GaSc2BN4 (Pmm2), on the lattice of GaAl2BN4 / rev-vdW-DF2 / average nearest-neighbor distance 1.648 Å / average distance from the Sc site to its 3 nearest neighbors 1.876 Å
SbGaSe2Te, sheet, +0.5% biaxial strain in its plane / PBEsol / average nearest-neighbor distance 2.752 Å / thickness t measured between outermost atomic centres 6.532 Å / min. Sb–1NN distance 2.914 Å / maximum distance from Sb to its first-shell neighbors 2.926 Å
GeSiO4 (Cc), +0.8% biaxial strain in the (001) plane / PBE (remark: doubtful) / average nearest-neighbor distance 1.663 Å / maximum distance from O to its first-shell neighbors 1.772 Å
TaSiC2 (P3m1), -3.6% uniaxial strain along [0001], other dimensions held / PBEsol / average nearest-neighbor distance 1.926 Å / min. C–1NN distance 1.834 Å / maximum distance from C to its first-shell neighbors 2.107 Å
ice VIII (H2O) (I41/amd), +1% biaxial strain in the (001) plane, other dimensions held / PBE+D3(BJ) / average nearest-neighbor distance 0.990 Å
diarsenic trisulfide (As2S3), sheet, +2% uniaxial strain in its plane, at right angles to a shortest lattice vector, other dimensions held / PBEsol / average nearest-neighbor distance 2.270 Å / thickness t measured between outermost atomic centres 2.530 Å / min. S–1NN distance 2.267 Å / maximum distance from S to its first-shell neighbors 2.290 Å
Mn2VSbTe5, sheet, +3% biaxial strain in its plane / PBEsol / average nearest-neighbor distance 2.836 Å / thickness t measured between outermost atomic centres 13.05 Å / min. Sb–1NN distance 2.949 Å / maximum distance from Sb to its first-shell neighbors 3.169 Å
ThFe4Al8 (I4/mmm), +1.5% uniaxial strain along [110], other dimensions held / PBEsol / average nearest-neighbor distance 2.592 Å / min. Fe–1NN distance 2.494 Å / maximum distance from Fe to its first-shell neighbors 2.674 Å
BaCaTi2O6 (P4/mmm), on the lattice of BaSrTi2O6 / PBE / average nearest-neighbor distance 2.137 Å / average distance from the Ca site to its 12 nearest neighbors 2.767 Å
CuSn4 (Ccce), +2% biaxial strain in the (001) plane, other dimensions held / PBE / average nearest-neighbor distance 2.820 Å / min. Sn–1NN distance 2.820 Å / maximum distance from Sn to its first-shell neighbors 3.418 Å
TiGeO4 (F-43m), on the lattice of SnGeO4 / PBE / average nearest-neighbor distance 1.813 Å / average distance from the Ti site to its 4 nearest neighbors 1.858 Å
Hg2AsBr (P3m1), on the lattice of Hg2AsCl / PBE / average nearest-neighbor distance 2.675 Å / average distance from the Br site to its 4 nearest neighbors 3.023 Å
TaRu3 (Pm-3m), +0.5% uniaxial strain along [110] / r2SCAN (remark: doubtful: the k-mesh, or the interpolation on it, may be too coarse) / average nearest-neighbor distance 2.741 Å / min. Ru–1NN distance 2.741 Å / average strain perpendicular to the loading direction -0.149 %
CrFeBr6, sheet, -1.6% biaxial strain in its plane / PBEsol (remark: not the ground state) / average nearest-neighbor distance 2.476 Å / thickness t measured between outermost atomic centres 2.902 Å / min. Fe–1NN distance 2.515 Å / maximum distance from Fe to its first-shell neighbors 2.515 Å
Sr2ZrTiO6 (Amm2), on the lattice of Ba2ZrTiO6 / PBEsol / average nearest-neighbor distance 2.072 Å / average distance from the Sr site to its 12 nearest neighbors 2.915 Å
HfTiSe4 (P-3m1), on the lattice of HfTiS4 / PBE+D3(BJ) / average nearest-neighbor distance 2.568 Å / average distance from the Se site to its 3 nearest neighbors 2.568 Å
Ca2Pd2Ge (Fdd2), +1% biaxial strain in the (100) plane, other dimensions held / PBEsol / average nearest-neighbor distance 2.711 Å / min. Ge–1NN distance 2.489 Å / maximum distance from Ge to its first-shell neighbors 2.519 Å
GaAlN2 (Cm), +1% uniaxial strain along [010], other dimensions held / PBEsol / average nearest-neighbor distance 1.910 Å / min. Ga–1NN distance 1.942 Å / maximum distance from Ga to its first-shell neighbors 1.967 Å
AlN (Fm-3m), +2% uniaxial strain along [111], other dimensions held / PBEsol / average nearest-neighbor distance 2.041 Å / min. N–1NN distance 2.041 Å / maximum distance from N to its first-shell neighbors 2.041 Å
TiTaAl4 (Imma), +3% uniaxial strain along [010], other dimensions held / PBEsol / average nearest-neighbor distance 2.728 Å / min. Al–1NN distance 2.701 Å / maximum distance from Al to its first-shell neighbors 2.953 Å
NbZr2CN2 (Immm), on the lattice of HfZr2CN2 / PBE / average nearest-neighbor distance 2.296 Å / average distance from the Nb site to its 6 nearest neighbors 2.303 Å
GaAl2N3 (Cm), +1% biaxial strain in the (001) plane, other dimensions held / PBE / average nearest-neighbor distance 1.924 Å / min. Al–1NN distance 1.906 Å / maximum distance from Al to its first-shell neighbors 1.938 Å
ScN (Fm-3m), on the lattice of TiN / PBEsol / average nearest-neighbor distance 2.103 Å / average distance from the Sc site to its 6 nearest neighbors 2.103 Å
CdZnSeTe (R3m), on the lattice of MgZnSeTe / PBEsol / average nearest-neighbor distance 2.514 Å / average distance from the Cd site to its 4 nearest neighbors 2.655 Å
InBiPBr, sheet, on the lattice of InBiPCl / PBEsol / average nearest-neighbor distance 2.796 Å / thickness t measured between outermost atomic centres 4.926 Å / average distance from the Br site to its 3 nearest neighbors 2.877 Å
ZrHf3O8 (Cmmm), +1.8% shear strain between [001] and [100] / PBE / average nearest-neighbor distance 2.097 Å / min. O–1NN distance 2.087 Å / maximum distance from O to its first-shell neighbors 2.124 Å
CdHgZn2Se4 (P3m1), on the lattice of CdHgZn2S4 / PBEsol / average nearest-neighbor distance 2.397 Å / average distance from the Se site to its 4 nearest neighbors 2.434 Å
CoInNi (P3m1), on the lattice of CoAgNi / PBEsol / average nearest-neighbor distance 2.476 Å / average distance from the In site to its 12 nearest neighbors 2.668 Å
Sr2HfRuO6 (I4/m), +2.25% shear strain between [110] and [001] / PBE (remark: doubtful: the cells may differ in a second way, such as a distortion that only some of them made, so their differences needn't come from the stated change) / average nearest-neighbor distance 2.127 Å / min. O–1NN distance 1.997 Å / maximum distance from O to its first-shell neighbors 2.072 Å
PbIn2Te4, sheet, on the lattice of PbBi2Te4 / r2SCAN / average nearest-neighbor distance 3.056 Å / thickness t measured between outermost atomic centres 10.59 Å / average distance from the In site to its 6 nearest neighbors 3.076 Å
EuZnSi (Immm), +1.6% biaxial strain in the (100) plane, other dimensions held / PBEsol / average nearest-neighbor distance 2.669 Å / min. Eu–1NN distance 3.179 Å / maximum distance from Eu to its first-shell neighbors 3.229 Å
Pb2Ti4O9F2 (C2/m), +3.38% shear strain between [010] and [100] / PBEsol / average nearest-neighbor distance 1.980 Å / min. F–1NN distance 2.277 Å / maximum distance from F to its first-shell neighbors 2.581 Å